Q: What does HISS give for N replacing O near the interface of an amorphous SiO2 layer on amorphous InGaZnO4 (1.3 Å into the amorphous InGaZnO4 from interface 1, at a site bonded to 1 Ga + 2 In) (remark: one site in one model; includes a wider rearrangement of the stack; a lower state of another sort isn't counted; not converged with the cell's size; an unsure charge correction; the same calculation in HSE06 missed its lab check)?
A: The transition level above valence band of amorphous InGaZnO4 (+5/0) is 2.43 eV.

Task: estimate the HSE06 result for interstitial oxygen near the interface between amorphous HfO2 and the underlying amorphous InGaZnO4 (3.8 Å into the amorphous HfO2 from interface 1, bonded to 3 Hf at charge +2, bonded to 1 Ga + 2 Hf + 1 In at charge -2) (remark: one site in one model; the defect moves or rebonds away from this site; its depth differs with its charge; this method missed its lab check).
Answer: transition level above valence band of amorphous InGaZnO4 (0/-2) 2.01 eV, transition level below conduction band of amorphous InGaZnO4 (0/-2) 0.61 eV, transition level above valence band of amorphous HfO2 (0/-2) 1.70 eV and transition level below conduction band of amorphous HfO2 (0/-2) 3.85 eV

Q: What does HSE06 give for C replacing O near the interface of an amorphous Al2O3 layer on amorphous InGaZnO4 (0.1 Å into the amorphous InGaZnO4 from interface 2) (remark: one site in one model; a metastable level; the glass itself may hold the carrier; this method missed its lab check)?
A: The transition level above valence band of amorphous InGaZnO4 (+1/0) is 2.11 eV.